- CdMg3Te4 in P-43m, Fe on the Mg site, an ordered alloy: HSE (remark: spin-orbit coupling matters here, and is left out; less sure for a partly filled d or f shell; the host's gap may be too narrow; this method missed its lab check) (1+/0) charge transition level above the VBM 0.27 eV, (1+/0) charge transition level below the CBM 2.49 eV, (0/1-) charge transition level above the VBM 2.54 eV, (0/1-) charge transition level below the CBM 0.21 eV
- gas-phase abstraction SiH(N(CH3)2)3 + NH2 → SiH(N(CH2)(CH3))(N(CH3)2)2 + NH3: transition-state theory with Eckart tunneling on ωB97M-V//ωB97X-D3(BJ) common logarithm of the high-pressure limiting rate coefficient in cm³ molecule⁻¹ s⁻¹ at 100 °C -14.8, common logarithm of the high-pressure limiting rate coefficient in cm³ molecule⁻¹ s⁻¹ at 200 °C -14.4, common logarithm of the high-pressure limiting rate coefficient in cm³ molecule⁻¹ s⁻¹ at 300 °C -14.2, common logarithm of the high-pressure limiting rate coefficient in cm³ molecule⁻¹ s⁻¹ at 400 °C -13.9
- nickel monoaluminide (NiAl) in Pm-3m, Re randomly substituted for Ni, 2.8 per 100 lattice sites, or 6% of the Ni sites: r²SCAN on PBEsol geometries g(EF), electronic density of states per atom at the Fermi level 0.40 states/(eV atom)
- RuCl2(CO)3* → RuCl2(CO)2* + CO* on Ru(0001) precovered with 23.6 B atoms/nm², 1.02 nm² cell: rev-vdW-DF2 (remark: the layer has a lower arrangement that the search missed; the barrier may be too high, as the path starts above the reactants' lowest state; the saddle has no imaginary mode on a rigid slab; the search may have missed a lower arrangement of the layer; a lower path, on which other bonds change too, may exist) d(Ru–C) at the transition state for the bond being cleaved 2.70 angstrom, q_ads(TS), net Bader charge -1.38 e, ΔZPE‡ (forward) -0.03 eV
- the reaction SiHF* → SiH* + F* on Pt(111): optB88-vdW//rev-vdW-DF2 (remark: not checked against measurements) reaction energy at infinite separation of the adsorbed species 1.66 eV
- cubic gallium(III) phosphide, Pt on the Ga site, charge +1, spin 1, about Cs symmetry, nucleus: Ga with 4 P at 2.35 to 2.38 Å, 3.86 Å from the atom with the most spin, mean of 2 alike: HSE (remark: the ground state is unsure) local spin population from Voronoi analysis 0.025 electrons, s contribution to the site's PAW-sphere spin magnetisation 0.004 electrons, p-orbital spin population in the atom's PAW sphere 0.013 electrons, integrated d spin density inside the atomic PAW sphere 0.008 electrons
- clean Ir(111), band of the C-C stretch of CH3 bonded to C (mixed with the antisymmetric deformation of CH3 bonded to C; one mode per cell) at the reacting site after the step Pt(MeCp)Me3 → Pt(MeCp)Me2* + Me*, 1.0 nm² cell: rev-vdW-DF2 (remark: other bonds also changed, which the equation doesn't show; the product may have lower forms) mean internuclear distance r of the bonds taking part in the stretch 1.477 angstrom
- Ga diffusion along the coincidence interface of Ru(0001) with Ti-terminated TiN(111), matched at 16:13 surface cells, rotated by 13.9°, TiN strained by 0.3% and 0.3%: r²SCAN (remark: this method missed its lab check; an idealized interface) energy penalty for substitutional occupancy by Ga relative to its most stable state there 0.00 eV, relative stability of the Ga_Ru–V_Ru pair (energy above the most stable Ga state there) 1.47 eV
- hexagonal boron nitride, B on the N site, net spin 0 μB at charge 0 and 1 μB at charge -1: DD-r²SCAN (remark: such values missed their lab check) FWHM at 0 K of the luminescence from electron capture by a centre of charge 0 0.42 eV, spectral width of the emission at T = 0 K (h⁺ capture, initial q = -1) 0.45 eV
- SiH2Cl adsorbed on a silicon-terminated TaSi2(10-12) slab precovered with 9.2 chlorine atoms per nm², 1.53 nm² cell: r²SCAN+rVV10//rev-vdW-DF2 (remark: the same calculation in rev-vdW-DF2 missed its lab check on clean surfaces; the surface itself rearranges; the layer rearranges into a higher form than its reference, and a lower one may exist; the layer has a lower arrangement that the search missed; may include a further rebuilding of the surface; the layer is metastable) reaction energy to form it from the gases SiH4, HCl and H2 -0.44 eV, change in adsorption energy relative to the clean surface (positive = weaker binding) 1.42 eV
- amorphous multicomponent oxide with In, Ga and Zn cations in a mole ratio of 1:2:1, O atom (bonded to 3 In and 1 Ga at 1.89 to 2.49 Å), defect-free, quenched sample 7: r²SCAN with semicore states (remark: such values missed their lab check; a learned potential made the glass) ¹⁷O QCC (C_Q) -1.59 MHz
- reaction Rh(MeCp)(chd)* → Rh(cyclo[C(CH2)CHCHCHCH])(chd)* + H* on Rh(111) precovered with 7.6 CO per nm², 1.57 nm² cell, chd: 1,3-cyclohexadiene: harmonic transition-state theory on RPBE//rev-vdW-DF2 (remark: may be too fast, as any rise to the separated fragments isn't counted; the reactant is unbound in this method, so this means little) log10(k1/s⁻¹), forward step, T = 200 °C 8.7, log10(k1/s⁻¹), forward step, T = 300 °C 9.4, log10(k1/s⁻¹), forward step, T = 400 °C 9.9
- Si0.5Ge0.5(100), with OH on each dimer's Si and H on its Ge, on alternate sides of the row, Cl atom (in Cl3Ti; bonded to Ti; accepting an H bond from O; one of 3 alike) of the adsorbed product of the step O-H* + TiCl4 → O-TiCl3* + HCl, coverage 0.82 per nm²: r²SCAN on r²SCAN+rVV10 geometries (remark: one random arrangement of the alloy; the product may have lower forms; less sure, as electrons probably drifted into a level that the hole pulls down) Bader charge on core-ionised Cl, counting the hole's positive charge 0.08 e, increase in the adsorbate's Bader electron population with the core hole (an overestimate of the charge transfer) 0.30
- amorphous SiBCN network in which 8% of the atoms are hydrogen (simulation cell Si28B24N54C8H10), reaction B-N + CH3OH → B-OCH3 + H-N of one molecule with one B-N bond, mean over 3 typical bonds: PBE0-D3(BJ) on r²SCAN+rVV10 geometries (remark: the same calculation in r2SCAN+rVV10 missed its lab check on reaction energies; the glass is a bond-switching model; this glass's gap and easiest reactions may be those of defects; many such bonds gave no path; at some sites the attacked bond doesn't fully break) reaction energy ΔE referenced to the isolated molecule and the bare glass, negative if favorable -0.09 eV
- α-AlF3(01-12) plus one AlF3 unit, ligand transfer F* + Si(CH3)3(NMe2) → NMe2* + SiF(CH3)3, which hands NMe2 to the added Al atom (originally bonded to 5 F), 1.92 nm² cell: r²SCAN+rVV10 (remark: not checked against measurements; the product has a lower form) reaction energy from the separated reactants to the separated products 0.96 eV, energy of the desorbed gaseous product relative to its adsorbed state 1.74 eV
- alpha-quartz germanium oxide, F–F complex (F_O–F_O), charge +1, spin 1/2, about C1 symmetry, nucleus: F with 1 Ge at 1.79 Å, part of the defect, 2.18 Å from the atom with the most spin: HSE (remark: this charge is never the stable one; in a test radical the isotropic part was over 25% off the all-electron value) ¹⁹F hyperfine A-tensor eigenvalue with the smallest absolute value 601 MHz, intermediate-magnitude principal value of the ¹⁹F hyperfine tensor 604 MHz, principal value of A(¹⁹F) with the largest magnitude 1059 MHz, core-electron contribution A1c to the ¹⁹F Fermi contact term -94.4 MHz
- H-decorated O vacancy near the interface of amorphous HfO2 on amorphous SiO2, 0.8 Å into the amorphous SiO2 from interface 1: HISS (remark: one site in one model; includes a wider rearrangement of the stack; the same calculation in HSE06 missed its lab check) +1/-1 trap level above the valence band edge of amorphous HfO2 4.22 eV
- tetragonal rutile stannic oxide, N–N complex (N_O–N_O), charge -1, Cs but nearly C2h symmetry, local vibrational mode: the 2nd highest of 2, mainly a stretch of Sn-N: r²SCAN (remark: its lab check passed, but had no case like this; may lie within the host's longitudinal optical band) harmonic wavenumber 795 1/cm, harmonic LVM frequency (one oxygen close to the defect as ¹⁸O instead of ¹⁶O) 790 1/cm
- alpha-aluminium oxide in R-3c, Si on the Al site, net spin 1 μB at charge 0 and 0 μB at charge -1, in a metastable form at charge 0: HISS + one-dimensional multiphonon theory with HSE06 coupling (remark: it has rearranged away from the named sites; one charge is never the lowest (negative U); such values missed their lab check badly, and real capture can be far faster) direct multiphonon-emission cross section for conduction-band electron capture at 300 K, q = 0 3.5e-14 cm²
- shorted metal-ferroelectric-metal structure of Pca2_1 ZrO2(001) with Ti-terminated TiN(111) as top and bottom electrodes, 8 cation planes thick, rock-salt TiN strained to fit the film, abrupt single-domain model, polarization counted from cubic fluorite, with 1/2 O removed and 1/2 N added for each outermost cation at its top interface, polarized toward the top interface: PBEsol on r²SCAN+rVV10 geometries (remark: not checked against measurements; a band edge is near the Fermi level in r2SCAN+rVV10, so carriers may spill into the film; electrons in the film probably pin an interface's barrier; a band edge is near the Fermi level in r2SCAN+rVV10, so carriers may spill into the film in the reference capacitor; electrons in the film probably pin an interface's barrier in the reference capacitor) top-interface CBO shift from the stoichiometric-interface value -0.06 eV
- In-Ga-O in the amorphous phase (In:Ga at. ratio 1:2), O atom (bonded to 2 In and 1 Ga; 3.34 Å from the defect) at an O vacancy (charge 0; the missing O was bonded to 3 Ga; nearest metals Ga at 1.5 Å, Ga at 1.6 Å, Ga at 2.6 Å, In at 3.1 Å and Ga at 3.4 Å): r²SCAN (remark: not checked against measurements; a learned potential made the glass; with the core hole its sign may differ) initial-state oxygen 1s core-electron binding energy minus its mean value in the film without defects -0.84 eV, initial-state O 1s core-level shift (CLS) from the same atom's binding energy in the pristine structure -0.30 eV
- aqueous conversion of [As(C2H3O2)2(OH)] (trigonal pyramidal, singlet, ligand bound by 2 carboxyl O) to [As(C2H3O2)2(OH)(H2O)] (seesaw, singlet, ligand bound by 2 carboxyl O), balanced by liquid water; ligand, in any protonation state: acetate: ωB97M-V/SMD//B3LYP-D4 with no outer waters (remark: not checked against measurements) Gibbs energy change under standard-state conditions at 25 °C 25.0 kJ/mol
- 4H-SiC (space group P6₃mc) in which Zn replaces 2.78% of the Si atoms (1.3×10²¹ cm⁻³), periodic array of neutral dopants, site beside 4 C (hexagonal), at the undoped r2SCAN lattice, site symmetry 3m, no spin-orbit coupling: HSE06 on r²SCAN geometries (remark: not checked against measurements; another form is close in energy, and other methods may prefer it) magnetic moment per dopant atom 2 μB, Zn local moment 0.17 μB, magnetic moment on the neighbours of Zn 0.73 μB
- elementary step CH3CH2I* → CH2CH2I* + H* on EtCp-covered Mo(110) (2.3 EtCp nm⁻²), 1.75 nm² cell: r²SCAN+rVV10//rev-vdW-DF2 (remark: the same calculation in rev-vdW-DF2 missed its lab check on clean surfaces' barriers; the path may rise further; only an estimate, as no saddle converged; a reactant or product has no intact minimum; further bonds break past the saddle) Ea from the adsorbed reactant 0.32 eV
- clean InAs(110) slab, band of the C-H stretch of CH3 bonded to N (the lower in wavenumber of 2 such; one mode per cell) at the reacting site after the step SiMe3(NMe2) → SiMe3* + NMe2*, 1.6 nm² cell: rev-vdW-DF2 (remark: the product may have lower forms) mean internuclear distance r of the bonds taking part in the stretch 1.115 angstrom
- In-Ga-O in the amorphous phase (In:Ga at. ratio 1:5), In atom (bonded to 6 O; 3.62 Å from the defect) at interstitial H (charge -1; as H on metal; nearest metals Ga at 1.6 Å, In at 2.0 Å, In at 3.3 Å, Ga at 3.4 Å and Ga at 3.5 Å): LAK on r²SCAN geometries (remark: such values missed their lab check, which had only other elements; a learned potential made the glass; usually not the lowest form at this charge) QCC C_Q for In-115 119 MHz
- AbbA BcA-stacked SnSSe/GaSe heterobilayer with SnSSe on top (Se-Sn-S from the bottom), sites lettered from the bottom, anions in capitals, strained to a common lattice: HSE06-D3(BJ) on r²SCAN+rVV10 geometries (remark: not checked against measurements) electrostatic potential step Δφ across the slab (vacuum above minus below) -355.9 mV
- rhodium monosilicide (RhSi) in Pnma, Cd_i migration, axes b < a < c: optB86b-vdW on r²SCAN geometries (remark: not checked against measurements) migration energy along [010] 1.54 eV, migration barrier within the (100) plane 1.72 eV, Em (3D) 1.94 eV, solution energy at the highest saddle point, relative to bulk Cd 5.47 eV
- Hf-substituted perovskite BaZrO3 (2 Hf on Zr sites per 8 formula units), one quasi-random cell, stress-free, space group Cmcm, pseudocubic axes a ≤ b ≤ c: r²SCAN+rVV10 (remark: not checked against measurements; its symmetry isn't settled) cell parameter a 4.187 angstrom, lattice constant b 4.187 angstrom, cell parameter along the c axis 4.187 angstrom, V/Z 73.41 Å3, mean angle subtended at a shared anion by adjacent octahedral cations 178.7 degrees
- α-cristobalite SiO2(101) surface with 4.9 single silanol groups per nm², band of the O-H stretch of weakly hydrogen-bonded OH bonded to Si (the lower in wavenumber of 2 such; 2 modes per cell) at the reacting site after the step O-SiMe3* + AlCl3 → O-AlCl2* + SiMe3Cl (earlier: SiMe3(NMe2) binds at O-H and loses NMe2 as HNMe2), 1.6 nm² cell: r²SCAN+rVV10 (remark: such values missed their lab check in r2SCAN+rVV10; the product may have lower forms; rough for a hydrogen-bonded group) Morse estimate of the anharmonic vibrational wave number 3484 1/cm
- wurtzite GaN in P63mc, S on N's site next to a vacancy of Ga, in its lowest form at each charge: DD-r²SCAN (remark: the spin is unsure; not checked against measurements) Ω_rel for q = +1 with EF at the valence-band maximum 10.3 Å3, relaxation volume (charge state +1, electron reservoir at the CBM) 16.4 Å3, biaxial strain coefficient of the formation energy ((001) plane, tensile strain positive) in charge state +1, Fermi energy at the valence-band maximum -299 meV/%, first derivative of the defect formation energy with respect to tensile strain, [100] uniaxial stress, q = +1, Fermi level pinned at the top of the valence band -101 meV/%
- borophosphosilicate glass with three B and two P to 14 Si (modelled as Si28B6P4O75), reaction B-O + CH3OH → B-OCH3 + H-O of one molecule with one B-O bond, mean over 3 typical bonds: rev-vdW-DF2 on r²SCAN+rVV10 geometries (remark: barely checked against measurements; the glass is a bond-switching model; probably about 0.2 eV too low, to judge by coupled cluster on molecules; at some sites the attacked bond doesn't fully break; at some sites the energy may include a settling of the glass) reaction barrier measured from the free molecule and the empty glass 1.29 eV